Simulation summary

* Cu$_2$Mn$_3$O$_8$ [C2/m], neutral O-site vacancy (V$_{O}$): r2SCAN+U net moment change per monovacancy (ΔM$_{vac}$) 2 Bohr magnetons
* CrSe2 [P-3m1]: r2SCAN density 5.57 g/cm3, energy relative to the most stable decomposition products 53 meV atom⁻¹, cohesion energy 3.49 eV per atom, density of states at the Fermi energy 0.51 per eV per atom
* Zr$_5$Al$_3$N [P6$_3$/mcm], Mg interstitial defect (Mg$_{i}$): r2SCAN (remark: in a cell of 18 atoms) E$_{bind}$ (single Mg interstitial) -2.98 eV, insertion voltage V$_{ins}$ (one Mg atom added) -1.49 V, relaxation volume Ω$_{rel}$ of an interstitial magnesium atom 20.8 Å³
* Sc3HfTa2N6 [Cmcm], (021) surface: r2SCAN γ$_{surf}$ 2.35 J/m²